Calculated properties

vacuum-separated Hf<sub>0.5</sub>Zr<sub>0.5</sub>O<sub>2</sub> (-101) slab containing 8 cation layers and constructed from the monoclinic structure (space group P21/c), 1 HCl adsorbed on each side of the slab per 35 Å² cell, alternating Hf and Zr cation planes / LDA on r2SCAN+rVV10 geometries (remark: not checked against measurements) / surface energy σ (mean of both faces, relative to the crystal and free HCl at 0 K): 0.58 J/m^2 / relative energy (references: bulk monoclinic P21/c and free HCl, 0 K): 158.7 meV per cation / mean HCl uptake energy per molecule, relative to the adsorbate-free film (negative if downhill): -2.182 eV
vacuum-separated HfO<sub>2</sub> (-111) slab containing 5 cation layers and constructed from the monoclinic structure (space group P21/c), 2 F in place of one O, substitution density 2 per 44 Å² on each surface / PBEsol on r2SCAN+rVV10 geometries (remark: not checked against measurements) / surface energy σ (mean of both faces, relative to the crystal and free HF and H2O at 0 K): -0.18 J/m^2 / relative energy (references: monoclinic P21/c bulk, free HF and free H<sub>2</sub>O, 0 K): -48.6 meV per cation / substitution energy per O replaced with 2 F, relative to the clean slab, with HF as reactant and H<sub>2</sub>O as by-product (negative if exothermic): -1.845 eV / vacuum-level difference ΔE<sub>vac</sub> between the two sides (absolute value): 0.00 eV
isolated slab with 8 metal-atom layers built from bulk ferroelectric Pca21 ZrO<sub>2</sub> in the (110) orientation, c-axis polarization, 1 HF added to each side of the slab, in-plane cell area 37 Å² / LDA on r2SCAN+rVV10 geometries (remark: not checked against measurements) / surface energy σ (mean of both faces, relative to the crystal and free HF at 0 K): 0.52 J/m^2 / relative energy (references: bulk monoclinic P21/c and free HF, 0 K): 191.8 meV per cation / relative energy of the parent bulk polymorph, referenced to bulk monoclinic P21/c: 40.1 meV per cation / mean HF uptake energy per molecule, relative to the adsorbate-free film (negative if downhill): -2.782 eV